{"compound": "ZrS2", "space_group": "P-3m1", "method": "PBE+D3(BJ)", "volumetric mass density [g/cm³]": 3.946, "average distance from each atom to its closest neighbor [Å]": 2.557, "a [Å]": 3.634, "lattice parameter c [Å]": 5.716, "mean distance between the sulfur site and the 3 closest atoms [Å]": 2.557, "lab value": "density = 3.82 g/cm³ (pycnometry), a = 3.66 Å (hP3)"}
{"compound": "CoIn3", "space_group": "P6_3/mmc", "method": "DFT-r2SCAN", "remark": "doubtful", "DOS near EF (about ±0.2 eV) [states/eV per atom]": 0.678}
{"compound": "GeSb2Te4", "space_group": "R3m", "system": "+5.4% shear strain between [1-100] and [11-20]", "method": "rev-vdW-DF2", "strain energy Es [meV per atom]": 8.026, "shearing stress [GPa]": 1.471}
{"compound": "LiInO2", "space_group": "Cmmm", "method": "DFT-PBE", "remark": "doubtful; without LO-TO splitting", "highest-frequency Γ mode without LO–TO splitting [cm⁻¹]": 543}
{"compound": "Fe4PtNi3", "space_group": "C2/m", "method": "EAM (force field)", "remark": "without LO-TO splitting", "highest-frequency Γ mode without LO–TO splitting [cm⁻¹]": 291}
{"compound": "Cu2GaScO4", "space_group": "P-3m1", "method": "MACE-MPA-0 (machine-learned potential)", "remark": "without LO-TO splitting", "highest-frequency Γ mode without LO–TO splitting [cm⁻¹]": 680}
{"compound": "ScInN2", "space_group": "I41/amd", "method": "DFT-PBEsol", "me* [m_0]": 0.21}
{"compound": "ZrSe2", "space_group": "P-3m1", "method": "optB88-vdW", "Hill shear modulus [GPa]": 21.87, "Hill-averaged Young's modulus [GPa]": 53.69, "elastic stiffness coefficient c11 [GPa]": 108.9, "elastic stiffness coefficient c12 [GPa]": 23.37, "elastic stiffness coefficient c13 [GPa]": 9.27}
{"compound": "Mn2Fe2N", "space_group": "Pmma", "system": "+1.5% strain applied along the [010] axis", "method": "DFT-PBEsol", "remark": "doubtful", "longest Mn bond length in the first coordination shell [Å]": 1.873, "mean strain normal to the load axis [%]": -0.242}
{"compound": "RuTiSi4", "space_group": "R-3m", "method": "rSCAN", "DOS near EF (about ±0.2 eV) [states/eV per atom]": 0.343}
{"compound": "CaV4O8", "space_group": "R-3m", "method": "revPBE", "magnetic moment [μB/atom]": 0.40}
{"compound": "ScBCO", "system": "2D sheet, using the GaBCO cell parameters", "method": "DFT-HSE06", "calculated lowest direct band-gap energy E_dir [eV]": 0.782}